Simulation summary

Mo(110) on MgF2(100) (rutile structure) / r²SCAN+rVV10 with HSE06 band edges / n-type Schottky barrier: 2.68 eV
cubic NiMnSb(100)/tetragonal CoPt(001) junction / r²SCAN+rVV10 / ideal work of separation (W_sep): 3.30 J/m^2 / shortest interatomic distance across the interface: 2.30 angstrom / work function difference (NiMnSb minus CoPt): -0.515 eV
I4/mmm Bi2O2Se(103) on R-3m Bi2GeTe4(0001) / r²SCAN+rVV10 / ideal work of separation (W_sep): 0.366 J/m^2 / shortest interatomic distance across the interface: 3.22 angstrom / interfacial dipole energy: 0.0136 eV
rhombohedral gallium oxide (01-12) grown on monoclinic zirconium triselenide (001) / r²SCAN+rVV10 with HSE06 band edges / VBO (Ga2O3 − ZrSe3): -1.80 eV / CBO (Ga2O3 − ZrSe3): 1.88 eV
pyrite cobalt disulfide (100)/tetragonal AlGaAs2(001) [zincblende (100)] junction / r²SCAN+rVV10 / shortest interatomic distance across the interface: 2.49 angstrom / interfacial dipole energy: 0.174 eV
Im-3m Mo(110) on P6/mmm SrPd5(10-10) / r²SCAN+rVV10 / ideal work of separation (W_sep): 4.36 J/m^2 / shortest interatomic distance across the interface: 2.54 angstrom / work function difference (Mo minus SrPd5): -0.684 eV
cubic magnesium stannide (110) grown on monoclinic bismuth vanadate (11-1) / r²SCAN+rVV10 with HSE06 band edges / VBO (Mg2Sn − BiVO4): 3.18 eV / CBO (Mg2Sn − BiVO4): 0.0858 eV
hexagonal SrCuAs(10-10) grown on cubic barium oxide (100) / r²SCAN+rVV10 with HSE06 band edges / VBO (SrCuAs − BaO): 2.39 eV / CBO (SrCuAs − BaO): -0.316 eV
cubic lanthanum hexaboride (111)/orthorhombic thallium fluoroberyllate (100) junction / r²SCAN+rVV10 (remark: this method failed a lab check: work of separation) / ideal work of separation (W_sep): 0.727 J/m^2
cubic titanium nitride (100)/cubic RbHgF3(100) interface / r²SCAN+rVV10 with HSE06 band edges (remark: this method failed a lab check: a barrier's change between two metals on one substrate) / n-type Schottky barrier: 0.300 eV / p-type Schottky barrier: 1.92 eV
cubic lead selenide (100) grown on pyrite-type ruthenium diselenide (100) / r²SCAN+rVV10 with HSE06 band edges / VBO (PbSe − RuSe2): 0.557 eV / CBO (PbSe − RuSe2): -0.359 eV
cobalt(0001)/rock salt-structured potassium chloride (001) / r²SCAN+rVV10 / film–substrate separation: 2.78 angstrom
interface between Mo3Ga and hafnium oxide / r²SCAN (remark: a learned potential made the glass; this method failed a lab check: effective work function on HfO₂) / WF_eff: 3.99 eV
hexagonal ScAl3C3(0001)/cubic carbon(111) junction / r²SCAN+rVV10 / shortest interatomic distance across the interface: 2.22 angstrom
F-43m AlAs(110) on I-42d CuGaS2(101) / r²SCAN+rVV10 with HSE06 band edges / VBO (AlAs − CuGaS2): 0.0599 eV / CBO (AlAs − CuGaS2): -0.144 eV
cubic TiIr3(100)/tetragonal InGaAs2(001) [zincblende (100)] junction / r²SCAN+rVV10 / shortest interatomic distance across the interface: 2.47 angstrom / interfacial dipole energy: 0.607 eV
monoclinic Nb2Se(001)/α-V2C(110) junction / r²SCAN+rVV10 / ideal work of separation (W_sep): 2.81 J/m^2 / shortest interatomic distance across the interface: 2.21 angstrom / work function difference (Nb2Se minus V2C): 0.486 eV
fcc gold(111)/tetragonal CdZnTe2(100) [zincblende (110)] junction / r²SCAN+rVV10 / shortest interatomic distance across the interface: 2.69 angstrom / interfacial dipole energy: 0.533 eV
orthorhombic antiperovskite Ba3GeO(010)/cubic strontium oxide (100) junction / r²SCAN+rVV10 / ideal work of separation (W_sep): 0.684 J/m^2 / shortest interatomic distance across the interface: 2.43 angstrom / interfacial dipole energy: 0.599 eV
trigonal selenium(10-10)/rhombohedral barium titanate (11-20) junction / r²SCAN+rVV10 / ideal work of separation (W_sep): 0.372 J/m^2 / shortest interatomic distance across the interface: 2.67 angstrom / interfacial dipole energy: 0.0961 eV
interface between In3Zr and hafnium oxide / r²SCAN (remark: a learned potential made the glass; this method failed a lab check: effective work function on HfO₂) / WF_eff: 3.89 eV
cubic rubidium oxide (111)/cubic aluminum arsenide (111)A junction / r²SCAN+rVV10 / ideal work of separation (W_sep): 0.350 J/m^2 / shortest interatomic distance across the interface: 3.46 angstrom / interfacial dipole energy: -1.88 eV
fcc silver(100)/cubic lanthanum phosphide (100) interface, lattice match 2 / r²SCAN+rVV10 with HSE06 band edges (remark: this method failed a lab check: a barrier's change between two metals on one substrate) / n-type Schottky barrier: -0.512 eV / p-type Schottky barrier: 0.587 eV
hexagonal beryllium oxide (10-10)/tetragonal Si3Ge(210) [diamond structure (310)] junction / r²SCAN+rVV10 / ideal work of separation (W_sep): 0.836 J/m^2 / shortest interatomic distance across the interface: 1.81 angstrom / interfacial dipole energy: -0.531 eV
trigonal hafnium disulfide (0001)/orthorhombic distrontium germanide (001) junction / r²SCAN+rVV10 / ideal work of separation (W_sep): 0.987 J/m^2 / shortest interatomic distance across the interface: 2.86 angstrom / interfacial dipole energy: 2.67 eV
gallium selenide (0001) [P6_3/mmc] grown on tetragonal tellurium dioxide (110) / r²SCAN+rVV10 with HSE06 band edges / VBO (GaSe − TeO2): 0.635 eV / CBO (GaSe − TeO2): -1.70 eV
SiGe (Ge fraction 0.65625)–SiGe (Ge fraction 0.15625) heterointerface on Si(110) / HSE06 + SOC / CBO (Si0.84375Ge0.15625 − Si0.34375Ge0.65625): -0.0886 eV / VBO (Si0.34375Ge0.65625 − Si0.84375Ge0.15625): 0.541 eV / calculated Eg(Si0.34375Ge0.65625): 0.541 eV / calculated Eg(Si0.84375Ge0.15625): 0.993 eV
hexagonal hafnium(0001)/hexagonal beryllium oxide (10-10) junction, lattice match 3 / r²SCAN+rVV10 / shortest interatomic distance across the interface: 2.30 angstrom / interfacial dipole energy: 1.18 eV
hexagonal Ru7B3(0001)/monoclinic Ir4Si5(100) junction / r²SCAN+rVV10 / ideal work of separation (W_sep): 4.23 J/m^2 / shortest interatomic distance across the interface: 2.30 angstrom / work function difference (Ru7B3 minus Ir4Si5): 0.0464 eV
orthorhombic LiC(101) grown on cubic barium oxide (100) / r²SCAN+rVV10 with HSE06 band edges / VBO (LiC − BaO): -1.20 eV / CBO (LiC − BaO): 0.215 eV
fcc gold(110)/hexagonal indium nitride (11-20) interface / r²SCAN+rVV10 with HSE06 band edges (remark: this method failed a lab check: a barrier's change between two metals on one substrate) / n-type Schottky barrier: -0.510 eV / p-type Schottky barrier: 1.19 eV
tetragonal lanthanum oxyfluoride (001)/cuprite cuprous oxide (110) junction, lattice match 2 / r²SCAN+rVV10 / shortest interatomic distance across the interface: 1.83 angstrom